Q: What does DFT-r2SCAN give for Ga2PAs in P3m1?
A: The computed lowest direct band-gap energy E_dir is 1.179 eV.
Experiment gives GaP0.5As0.5 (alloy, F-43m) a smallest direct gap of 2.04 eV (polycrystal, 1e+17 carriers per cm³, 300 K, electroreflectance).

Task: estimate the DFT-PBEsol result for tetragonal MgBePb2P4 in I-4, #82 (remark: doubtful: the gap is so narrow that the bands may be inverted).
Answer: direction-averaged hole mass mh (harmonic mean) 0.110 mₑ

Q: What does DFT (LDA) give for cubic GeF4 (germanium(IV) fluoride) in I-43m, #217?
A: The strong optical absorption onset E_onset at 10 μm⁻¹ is 5.512 eV, the reflectivity at 589 nm is 4.252 %, the real part of the complex refractive index at 589 nm is 1.520, the extinction coefficient k at 589 nm is 0.000, the real part of the complex refractive index at 193 nm is 1.706 and the extinction coefficient k at 193 nm is 0.319.

Q: What does vdW-DF-cx give for monoclinic La4IrRh3Au2 in Cm, #8?
A: The DOS within ~0.2 eV of EF is 0.698 states/eV per atom.